Crystal	Symmetry	System	Method	Remark	Equilibrium activation energy of diffusion as an interstitial, from its most stable site (Mo-rich) [eV]	Equilibrium activation energy of diffusion as an interstitial, from its most stable site (C-rich) [eV]
MoC	P-6m2, hexagonal	dissolved Ga, chemical potentials bounded by the elemental phases or spontaneous vacancy formation, competing compounds not considered	r²SCAN	not checked against measurements	4.23	4.66